{"formula": "KTlBr2", "sg": "No. 164", "xc": "SevenNet-l3i5 (machine-learned potential)", "remark": "without LO-TO splitting", "highest Γ-point phonon frequency [cm⁻¹]": 110}
{"formula": "delta-AuSn", "sg": "P63/mmc", "xc": "PET-MAD-S 1.6 (machine-learned potential)", "remark": "without LO-TO splitting", "highest Γ-point phonon frequency [cm⁻¹]": 160}
{"formula": "SnBiSbSe4", "sg": "No. 119", "xc": "LDA", "remark": "without LO-TO splitting", "highest Γ-point phonon frequency [cm⁻¹]": 138}
{"formula": "FeMn2CGa", "sg": "No. 123", "xc": "PET-OMat-S (machine-learned potential)", "remark": "without LO-TO splitting", "highest Γ-point phonon frequency [cm⁻¹]": 679}
{"formula": "ordered In0.5Ga0.5N", "sg": "No. 156", "case": "pressure: 2 GPa", "xc": "PET-MAD-S 1.6 (machine-learned potential)", "remark": "without LO-TO splitting", "highest Γ-point phonon frequency [cm⁻¹]": 670}
{"formula": "MnPtCuNi5", "sg": "No. 47", "xc": "SevenNet-0 (machine-learned potential)", "remark": "without LO-TO splitting", "highest Γ-point phonon frequency [cm⁻¹]": 251}
{"formula": "Sc2Ge2Se5", "sg": "No. 164", "xc": "rVV10", "remark": "without LO-TO splitting", "highest Γ-point phonon frequency [cm⁻¹]": 264}
{"formula": "Ca2Hg3Ge", "sg": "No. 166", "xc": "PET-OMat-S (machine-learned potential)", "remark": "without LO-TO splitting", "highest Γ-point phonon frequency [cm⁻¹]": 161}